First-principles data

Task: estimate the DD-r²SCANH with spin-orbit coupling result for K2BiInS4 (space group P2/c).
Answer: difference between the lowest direct and fundamental band gaps (E_dir − E_g) in DD-r2SCANH 0.32 eV

Q: What does DD-r²SCANH give for pyrochlore neodymium hafnate (remark: 4f levels left out)?
A: The difference between the lowest direct and fundamental band gaps (E_dir − E_g) in DD-r2SCANH is 0.00 eV.

Task: estimate the DD-r²SCANH with spin-orbit coupling result for lithium orthoantimonate (Li3SbO4) (space group P2/c).
Answer: difference between the lowest direct and fundamental band gaps (E_dir − E_g) in DD-r2SCANH 0.14 eV

Q: What does DD-r²SCANH with spin-orbit coupling give for Cu2BeSnS4 (space group I-42m)?
A: The difference between the lowest direct and fundamental band gaps (E_dir − E_g) in DD-r2SCANH is 0.00 eV.

Q: What does DD-r²SCANH with spin-orbit coupling give for Ti2Co2GeTe (space group P-4m2)?
A: The difference between the lowest direct and fundamental band gaps (E_dir − E_g) in DD-r2SCANH is 0.02 eV.

Task: estimate the DD-r²SCANH with spin-orbit coupling result for La2ZnO4 (space group P42/ncm).
Answer: difference between the lowest direct and fundamental band gaps (E_dir − E_g) in DD-r2SCANH 0.00 eV

Q: What does DD-r²SCANH with spin-orbit coupling give for strontium uranate (SrUO4) (space group Pbcm)?
A: The difference between the lowest direct and fundamental band gaps (E_dir − E_g) in DD-r2SCANH is 0.00 eV.

Task: estimate the DD-r²SCANH with spin-orbit coupling result for Re3TcGa2Al2Si4 (space group P4mm).
Answer: difference between the lowest direct and fundamental band gaps (E_dir − E_g) in DD-r2SCANH 0.50 eV

Q: What does DD-r²SCANH with spin-orbit coupling give for Nb5V7O30 (space group P2)?
A: The difference between the lowest direct and fundamental band gaps (E_dir − E_g) in DD-r2SCANH is 0.04 eV.

Q: What does DD-r²SCANH give for Li2Cr2O7 (space group C2/c)?
A: The difference between the lowest direct and fundamental band gaps (E_dir − E_g) in DD-r2SCANH is 0.09 eV.

Task: estimate the DD-r²SCANH with spin-orbit coupling result for NaBeAs (space group P4/nmm).
Answer: difference between the lowest direct and fundamental band gaps (E_dir − E_g) in DD-r2SCANH 0.05 eV

Q: What does DD-r²SCANH with spin-orbit coupling give for chalcopyrite BeSiAs2?
A: The difference between the lowest direct and fundamental band gaps (E_dir − E_g) in DD-r2SCANH is 0.02 eV.

Task: estimate the DD-r²SCANH with spin-orbit coupling result for Cd2ZnPSCl (space group Cc).
Answer: difference between the lowest direct and fundamental band gaps (E_dir − E_g) in DD-r2SCANH 0.03 eV

Task: estimate the DD-r²SCANH with spin-orbit coupling result for Zn2InTaO6 (space group R3).
Answer: difference between the lowest direct and fundamental band gaps (E_dir − E_g) in DD-r2SCANH 0.07 eV

Task: estimate the DD-r²SCANH with spin-orbit coupling result for anatase-type zirconia (space group I4_1/amd).
Answer: difference between the lowest direct and fundamental band gaps (E_dir − E_g) in DD-r2SCANH 0.22 eV

Task: estimate the DD-r²SCANH with spin-orbit coupling result for PbThI6 (space group P-31c).
Answer: difference between the lowest direct and fundamental band gaps (E_dir − E_g) in DD-r2SCANH 0.00 eV

Q: What does DD-r²SCANH with spin-orbit coupling give for CdZn4Te5 (space group P3m1)?
A: The difference between the lowest direct and fundamental band gaps (E_dir − E_g) in DD-r2SCANH is 0.00 eV.

Q: What does DD-r²SCANH with spin-orbit coupling give for ZnAlReO3N (space group P-4m2)?
A: The difference between the lowest direct and fundamental band gaps (E_dir − E_g) in DD-r2SCANH is 0.05 eV.

Q: What does DD-r²SCANH with spin-orbit coupling give for AsPSe3 (space group P2_1/c)?
A: The difference between the lowest direct and fundamental band gaps (E_dir − E_g) in DD-r2SCANH is 0.16 eV.

Task: estimate the DD-r²SCANH with spin-orbit coupling result for Ca3Th3F16 (space group P321).
Answer: difference between the lowest direct and fundamental band gaps (E_dir − E_g) in DD-r2SCANH 0.00 eV

Q: What does DD-r²SCANH with spin-orbit coupling give for Li2Al2W3TeO16 (space group P1)?
A: The difference between the lowest direct and fundamental band gaps (E_dir − E_g) in DD-r2SCANH is 0.00 eV.

Q: What does DD-r²SCANH with spin-orbit coupling give for Ca4Au2Se3 (space group P-3m1)?
A: The difference between the lowest direct and fundamental band gaps (E_dir − E_g) in DD-r2SCANH is 0.58 eV.

Task: estimate the DD-r²SCANH with spin-orbit coupling result for KInH4 (space group Pnma).
Answer: difference between the lowest direct and fundamental band gaps (E_dir − E_g) in DD-r2SCANH 0.21 eV

Q: What does DD-r²SCANH with spin-orbit coupling give for lead uranate (PbUO4) (space group Pbcm)?
A: The difference between the lowest direct and fundamental band gaps (E_dir − E_g) in DD-r2SCANH is 0.05 eV.

Task: estimate the DD-r²SCANH with spin-orbit coupling result for Al2Hf2O7 (space group Fd-3m).
Answer: difference between the lowest direct and fundamental band gaps (E_dir − E_g) in DD-r2SCANH 0.01 eV

Task: estimate the DD-r²SCANH with spin-orbit coupling result for Ba2Ca3Si2N6 (space group C2/c).
Answer: difference between the lowest direct and fundamental band gaps (E_dir − E_g) in DD-r2SCANH 0.27 eV

Q: What does DD-r²SCANH with spin-orbit coupling give for CaLaAgHgO4 (space group P2/m)?
A: The difference between the lowest direct and fundamental band gaps (E_dir − E_g) in DD-r2SCANH is 0.00 eV.

Task: estimate the DD-r²SCANH result for Al3O4(OH) (space group Cc).
Answer: difference between the lowest direct and fundamental band gaps (E_dir − E_g) in DD-r2SCANH 0.00 eV

Q: What does DD-r²SCANH with spin-orbit coupling give for YAcSe3 (space group Cmcm)?
A: The difference between the lowest direct and fundamental band gaps (E_dir − E_g) in DD-r2SCANH is 0.54 eV.

Task: estimate the DD-r²SCANH with spin-orbit coupling result for KLiBaCaH6 (space group F-43m).
Answer: difference between the lowest direct and fundamental band gaps (E_dir − E_g) in DD-r2SCANH 0.05 eV

Task: estimate the DD-r²SCANH with spin-orbit coupling result for molybdenum trioxide (MoO3) (space group I-42d).
Answer: difference between the lowest direct and fundamental band gaps (E_dir − E_g) in DD-r2SCANH 0.49 eV

Q: What does DD-r²SCANH with spin-orbit coupling give for In2Si2O7 (space group C2/m)?
A: The difference between the lowest direct and fundamental band gaps (E_dir − E_g) in DD-r2SCANH is 0.12 eV.